Calculated properties

Compound	Space group	Case	Functional	Remark	Result
B-Nb$_{2}$O$_{5}$	C2/c	Cl at an interstitial site ($\mathrm{Cl_{i}}$)	r2SCAN	-	shortest Cl–O bond length, q = +5 1.51 Å; shortest Cl–O bond length, q = +1 1.76 Å; shortest Cl–Nb bond length, q = -1 2.46 Å
B-Ta$_{2}$O$_{5}$	C2/c	Cl at an interstitial site ($\mathrm{Cl_{i}}$)	HSE06	this charge state isn't settled	shortest Cl–O bond length, q = +5 1.50 Å; shortest Cl–O bond length, q = +3 1.57 Å; shortest Cl–O bond length, q = +1 1.77 Å; shortest Cl–O bond length, q = -1 2.44 Å
alpha-quartz GeO$_{2}$	-	Cl at an interstitial site ($\mathrm{Cl_{i}}$)	r2SCAN	this charge state isn't settled	shortest Cl–O bond length, q = +5 1.42 Å; shortest Cl–O bond length, q = +3 1.59 Å; shortest Cl–O bond length, q = 0 2.37 Å; shortest Cl–Ge bond length, q = -1 2.33 Å
bixbyite In2O3	Ia-3	interstitial Cl	HSE06	-	shortest Cl–O bond length, q = +3 1.57 Å; shortest Cl–O bond length, q = +1 1.80 Å; shortest Cl–In bond length, q = -1 2.44 Å
ferroelectric LiTaO3	R3c	interstitial Cl	DD-RSH-CAM	the guest may have taken a host atom's site	shortest Cl–O bond length, q = +3 1.57 Å; shortest Cl–O bond length, q = +1 1.64 Å
macedonite (TiPbO$_{3}$)	-	Cl at an interstitial site ($\mathrm{Cl_{i}}$)	DD-RSH-CAM	-	shortest Cl–O bond length, q = +3 1.63 Å